{"compound": "MnSe", "space_group": "R3̄m", "system": "Te on the Se site (Te_Se), site fraction 1/14", "method": "PBEsol", "lattice constant a [Å]": 3.768, "lattice constant c [Å]": 9.190, "mean distance from the doped site to its 6 nearest neighbours [Å]": 2.804, "change in volume per atom [%]": 1.405}
{"compound": "PtSeTe", "space_group": "P3m1", "method": "PBEsol", "lattice constant a [Å]": 3.912, "lattice constant c [Å]": 4.915, "density [g/cm³]": 10.24, "mean distance to the nearest neighbour [Å]": 2.599, "shortest distance between two atoms [Å]": 2.577}
{"compound": "GeIrPtSi", "space_group": "Pm", "system": "Al on the Si site (Al_Si) (next to 2 Ge, 2 Ir and 4 Pt), 12.5% Al doping", "method": "PBE", "lattice constant a [Å]": 5.577, "lattice constant b [Å]": 3.609, "lattice constant c [Å]": 6.215, "mean distance from the doped site to its 8 nearest neighbours [Å]": 2.657, "change in volume per atom [%]": 0.324}
{"compound": "HfO₄Zr", "space_group": "Pc", "system": "Y on the Zr site (Y_Zr), site fraction 1/4", "method": "PBEsol", "lattice constant a [Å]": 5.197, "lattice constant b [Å]": 5.189, "lattice constant c [Å]": 5.301, "mean distance from the doped site to its 7 nearest neighbours [Å]": 2.260, "change in volume per atom [%]": 2.364}